First-principles data

1. bare anatase TiO2(101), Al atom (bonded to 3 C, and to O of the surface) of intact adsorbed AlMe3, coverage 0.86 per nm²: HSE06 ΔSCF on r²SCAN+rVV10 geometries (remark: not checked against measurements) Al 2p3/2 XPS binding energy relative to that of Al with 3 C neighbours in trimethylaluminium vapour -1.55 eV
2. N-decorated V_O near the interface between HfO2 and GaN(0001), 0.8 Å into the amorphous HfO2 from interface 1, the Ga face, (0001), of GaN against HfO2: HSE06 (remark: one site in one model) spin-only total magnetic moment of the supercell, charge state +2 1 μ_B, d_min of the N atom (bond to O, q = +2) 1.316 Å, partial charge of the nitrogen atom from intrinsic atomic orbitals, charge state +2 -0.37 e, largest atomic Hirshfeld spin population, on N, charge state +2 0.44 μ_B